With PBEsol on HSE06 geometries, we obtain for Sn on Ga's site next to a vacancy of Ga in zinc-blende GaAs (F-43m) (charge -1, spin 1/2, about C1 symmetry, nucleus: As with 4 Ga at 2.45 to 2.48 Å, 4.07 Å from the atom with the most spin, the lower in isotropic coupling's size of 2 such) (remark: probably depends on the cell's size; sensitive to the k-mesh; the isotropic part lacks core polarization; in a test radical the isotropic part was over 25% off the all-electron value) a ⁷⁵As isotropic hyperfine coupling constant a_iso of 14.9 MHz and an axial component T of the As-75 hyperfine tensor (A∥ = a_iso + 2T) of 13.0 MHz.